N12-SX run on hexagonal PCl₃ [P6₃, #173], at p = 1.5 GPa finished: calculated smallest direct gap = 5.069 eV
r²SCAN run on tetragonal MgBe₂ZnS₄ [P4̄2m, #111] finished: volume per atom = 18 Å³/atom
r²SCAN run on tetragonal TiPtAuZn [I4̄m2, #119] finished: ρ0λ along c = 9.850 10⁻¹⁶ Ω m²
PBEsol run on TlInPBi [Cc] finished: E_form = 0.1 eV per atom
MS2 run on cubic NaCaCdSb [F4̄3m, #216] finished: calculated Eg = 0.2 eV
HSE06 run on rhombohedral In₂Al₃P₄Sb [R3m, #160], biaxially strained by -1% in the (112̄0) plane (remark: without LO-TO splitting) finished: highest phonon wavenumber at q = 0 (without LO–TO splitting) = 459 cm^-1
PBEsol run on triclinic BiAsTa₂O₈ [P1̄, #2] finished: average ε∞ = 5.675, orientationally averaged refractive index in the long-wavelength limit = 2.382
r²SCAN run on monoclinic PbHgSTe [Cm, #8] finished: average electron effective mass = 0.21 m_0
r²SCAN run on tetragonal CrPt₂Ni [P4/mmm, #123] finished: calculated Eg = 0.0 eV
PET-OMAD-S (machine-learned potential) run on rhombohedral Li₃WO₃F₃ [R3, #146] finished: elastic stiffness constant C44 = 24.87 GPa, frequency of the highest optical mode at Γ in the computed cell = 922.7 cm^-1, νH = 0.272, vL (polycrystal) = 4.618 km/s, polycrystalline transverse sound velocity = 2.586 km/s, ΘD (elastic) = 393.8 K
WC run on L10 VPt (remark: without LO-TO splitting) finished: highest phonon wavenumber at q = 0 (without LO–TO splitting) = 223 cm^-1
HISS run on Hf3ZrCN3 [Pmm2] finished: calculated Eg = 0.0 eV